{"compound": "2H-MoTe2", "space_group": "P63/mmc", "system": "at 1.5 GPa", "method": "LDA", "lowest optical phonon at the zone centre (negative if imaginary) [cm⁻¹]": 34.69}
{"compound": "B₈NAs₄Sb₃", "space_group": "P3m1", "method": "PET-OMat-S (machine-learned potential)", "lowest optical phonon at the zone centre (negative if imaginary) [cm⁻¹]": -306.9}
{"compound": "PtNi₂RuAl₂", "space_group": "P4mm", "method": "PET-OMat-S (machine-learned potential)", "lowest optical phonon at the zone centre (negative if imaginary) [cm⁻¹]": 104.3}
{"compound": "WMoCo₆", "space_group": "P-6m2", "method": "PET-OMat-S (machine-learned potential)", "lowest optical phonon at the zone centre (negative if imaginary) [cm⁻¹]": 119.3}
{"compound": "TaGe2Sb", "space_group": "R3m", "method": "PET-OMat-S (machine-learned potential)", "remark": "doubtful: it relaxed to a cell whose proportions differ from the given one's by over 8%", "lowest optical phonon at the zone centre (negative if imaginary) [cm⁻¹]": 76.18}
{"compound": "LuIn₂AlO₆", "space_group": "R3", "method": "SevenNet-l3i5 (machine-learned potential)", "lowest optical phonon at the zone centre (negative if imaginary) [cm⁻¹]": 127.4}
{"compound": "beta-Bi₂Pd", "system": "under biaxial strain of -1.2% in the (001) plane", "method": "LDA", "lowest optical phonon at the zone centre (negative if imaginary) [cm⁻¹]": 47.89}
{"compound": "BaSr2O3", "space_group": "P-3m1", "method": "GGA-PBEsol", "lowest optical phonon at the zone centre (negative if imaginary) [cm⁻¹]": 65.43, "mean electronic relative permittivity": 4.059, "long-wavelength refractive index (mean over directions)": 2.015, "birefringence (extraordinary less ordinary index)": -0.003}
{"compound": "cubic perovskite KNiF3", "space_group": "Pm-3m", "system": "+1.5% biaxial strain in the (001) plane", "method": "r²SCAN", "remark": "not the ground state", "lowest optical phonon at the zone centre (negative if imaginary) [cm⁻¹]": 121.2}
{"compound": "CuAu-ordered InGaSb₂", "space_group": "P-4m2", "method": "SevenNet-l3i5 (machine-learned potential)", "lowest optical phonon at the zone centre (negative if imaginary) [cm⁻¹]": 42.13}
{"compound": "SiGe", "space_group": "Pmma", "system": "under biaxial strain of +1.2% in the (100) plane", "method": "GFN1-xTB (tight binding)", "lowest optical phonon at the zone centre (negative if imaginary) [cm⁻¹]": 86.37}
{"compound": "Mg₄ZrSiO₈", "space_group": "C2/m", "method": "GGA-PBE", "lowest optical phonon at the zone centre (negative if imaginary) [cm⁻¹]": 105.5, "mean electronic relative permittivity": 3.436, "long-wavelength refractive index (mean over directions)": 1.854}
{"compound": "HfSTe", "system": "two-dimensional crystal, biaxial strain ε∥ = -0.5%", "method": "MACE-MPA-0 (machine-learned potential)", "lowest optical phonon at the zone centre (negative if imaginary) [cm⁻¹]": 96.33}
{"compound": "Ba2SnTiO6", "space_group": "Pmm2", "method": "SevenNet-l3i5 (machine-learned potential)", "lowest optical phonon at the zone centre (negative if imaginary) [cm⁻¹]": -233.0}
{"compound": "ZrAgZnC₂", "space_group": "I-4m2", "system": "pressurized to 1.5 GPa", "method": "MACE-MPA-0 (machine-learned potential)", "lowest optical phonon at the zone centre (negative if imaginary) [cm⁻¹]": 50.24}
{"compound": "AgNa₃O₂", "space_group": "R-3m", "method": "PBE+U+D3(BJ)", "lowest optical phonon at the zone centre (negative if imaginary) [cm⁻¹]": -81.83}
{"compound": "Sr₂BiH", "space_group": "P4/mmm", "method": "GGA-PBE", "lowest optical phonon at the zone centre (negative if imaginary) [cm⁻¹]": 40.35}
{"compound": "PtAu", "space_group": "P4/mmm", "system": "under biaxial strain of +1% in the (110) plane", "method": "EAM (force field)", "lowest optical phonon at the zone centre (negative if imaginary) [cm⁻¹]": 92.74}
{"compound": "Al₃InP₄", "space_group": "P-43m", "system": "under uniaxial strain of +0.5% in the [001] direction", "method": "PET-OMAD-S (machine-learned potential)", "lowest optical phonon at the zone centre (negative if imaginary) [cm⁻¹]": 82.86}
{"compound": "CuSnO₂", "space_group": "P4mm", "method": "rev-vdW-DF2", "lowest optical phonon at the zone centre (negative if imaginary) [cm⁻¹]": 148.8}
{"compound": "AlB2N3", "space_group": "Fmm2", "system": "at 1 GPa", "method": "r2SCAN+rVV10", "lowest optical phonon at the zone centre (negative if imaginary) [cm⁻¹]": -61.28}
{"compound": "cubic LaGaO₃", "method": "GGA-PBEsol", "lowest optical phonon at the zone centre (negative if imaginary) [cm⁻¹]": 67.28}
{"compound": "Ta₃C₂", "space_group": "P6₃/mmc", "method": "PET-MAD-S 1.6 (machine-learned potential)", "lowest optical phonon at the zone centre (negative if imaginary) [cm⁻¹]": -75.71}
{"compound": "TaSi₃C₃Sn", "space_group": "Pmm2", "method": "PET-OMAD-S (machine-learned potential)", "lowest optical phonon at the zone centre (negative if imaginary) [cm⁻¹]": -251.8}